Computed values

Formula  Space group  Case  Functional  Result
Mo5Ge3C  P63/mcm  W substituting for Mo (8-fold site), 1 in 20  PBEsol  D(E) averaged from about 0.4 eV below to about 0.4 eV above E_F 0.720 states/eV per atom
Co3 Ga2 Y1  P6/mmm  La_Y (6-fold site), 1/6 substitution  HSE06  D(E) averaged from about 0.4 eV below to about 0.4 eV above E_F 0.314 states/eV per atom; degree of spin polarisation around E_F -8.61 %; net spin magnetisation per cell 26.56 μB; maximum local spin moment 2.058 μB
Bi1 Sb1 Sn1 Zn1  Cc  -  PET-OMAD-S (machine-learned potential)  modulus of rigidity (Hill average) 17.07 GPa; isotropic Young's modulus in the Voigt–Reuss–Hill (VRH) scheme 45.04 GPa; maximum phonon frequency at Γ (simulation cell) 204.6 cm-1; ν_VRH 0.319; longitudinal wave speed c_L in a polycrystal 3.117 km s⁻¹; shear sound speed (polycrystalline) 1.607 km s⁻¹
K2TiBr4I2  C2/m  -  r2SCAN  hole conductivity effective mass (directional harmonic mean) 1.276 m_e